Simulation summary

r2SCAN predicts that an O atom (bonded to 2 Ga and 1 Zn; to 1 In, 2 Ga and 1 Zn without the defect; 2.96 Å from the defect) at interstitial H (charge -1; as a hydroxyl; nearest metals Zn at 2.4 Å, Zn at 2.5 Å, Zn at 2.6 Å, In at 3.3 Å and Ga at 3.4 Å) in low-density amorphous InGaZnO₄ (5.53 g/cm³) (remark: not checked against measurements; a learned potential made the glass; it may ionize in a larger cell; metals trap two of the electrons, and in HSE06 such forms are almost never as stable as charge +1; includes a lasting rearrangement of the glass; without the cell's charged background, about 0.2 eV higher per unit of positive charge; with the core hole its sign may differ) has an initial-state O 1s binding-energy shift (relative to its element's mean in the defect-free film) of -0.25 eV and an initial-state O 1s binding-energy shift (relative to the same atom without the defect) of -1.00 eV.